Computed values

PBEsol gives Sr3MoO6 [C2/m] a formation energy of -2.72 eV per atom.